DFT results

With optB88-vdW+U, we obtain for C6H14Fe2N4O4S2 (P-1) a computed band gap E_g of 1.66 eV. Calculations on W2MnPtNi2 (P4mm) with AM05 yield a density of electronic states g(E) within roughly 0.4 eV on either side of the Fermi level of 0.915 states/eV per atom and a highest spin magnetic moment among all atomic sites of 2.638 Bohr magnetons. With MACE-MPA-0 (machine-learned potential), we obtain for monoclinic Co1 Nb4 Pt3 Si4 (Pm) a K_0 of 260 GPa. With PBEsol, we obtain for monoclinic Se1 Sn1 Te1 Tl2 (P2₁/m) (remark: doubtful) a threshold energy for strong absorption (10 per micrometer) of 0.913 eV. Calculations on monoclinic Ag2 S1 Se3 Si1 Zn1 (Cm) (biaxially strained by +1.2% in the (001) plane) with WC yield a computed band gap E_g of 0.85 eV. Calculations on rhombohedral C1 Ge4 Si3 (R3m) (+3% equibiaxial strain in (112̄0), other strain components zero) with r2SCAN yield a nearest-neighbor distance averaged over all atoms of 2.248 angstrom, a shortest Ge–X distance (X in the first shell) of 2.270 angstrom and a longest Ge bond length in the first coordination shell of 2.534 angstrom. Calculations on monoclinic Cr1 Fe4 Ni3 (C2) with r2SCAN (remark: doubtful) yield a density of electronic states g(E) within roughly 0.2 eV on either side of the Fermi level of 0.805 states/eV per atom, a spin polarisation near the Fermi level of -55.22 % and a highest spin magnetic moment among all atomic sites of 3.059 Bohr magnetons. With r2SCAN, we obtain for orthorhombic Be1 Cu2 Ge1 S4 (Ama2) a threshold energy for strong absorption (10 per micrometer) of 2.147 eV, a R at 589 nm of 26.54 %, an absorption index k at 589 nm of 0.432, a real part of the complex refractive index at 193 nm of 2.414 and an absorption index k at 193 nm of 1.321.